Calculated properties

crystal; symmetry; method; quadrupole coupling size (Co) [MHz]; highest NQR line (Co) [MHz]; field gradient Vzz (Rh) [×10²¹ V/m²]; field gradient's asymmetry (Rh); field gradient Vzz (As) [×10²¹ V/m²]; field gradient's asymmetry (As)
Mg2CoRhAs2; Ibam; DFT (r2SCAN); 13.9; 2.98; -1.28; 0.00; -9.06; 0.19